{"compound": "clean wurtzite ZnO(101̄0)", "system": "W atom (in F4W; bonded to 4 F, and to 2 O of the surface) of the adsorbed product of the step WF5* → WF4* + F* (earlier: WF6 dissociates at its bond to F), surface coverage 0.75 nm⁻²", "method": "r2SCAN+rVV10", "remark": "the product may have lower forms", "smallest bond length d(W–F) [Å]": 1.85, "longest W–F bond [Å]": 2.07, "shortest W–O_surf bond distance [Å]": 1.76, "longest W–O(surf) bond length [Å]": 1.91, "height h above the top non-H atom of the adsorbate-free slab [Å]": 1.9}